Calculated properties

Crystal, Space group, Functional, Result
sodium silver scandium fluoride (Na2AgScF6), No. 225, PET-MAD-S 1.6 (machine-learned potential), volume 16.1 Å³ per atom
InAlPSb, Pmm2, DFT-PBEsol, bulk modulus 60 GPa
hafnium zirconium niobium sulfide (HfZrNbS6), No. 156, vdW-DF2, calculated band gap 0.00 eV
fluorite MgF2, Fm-3m, vdW-DF-cx, mean electron mass 0.49 electron masses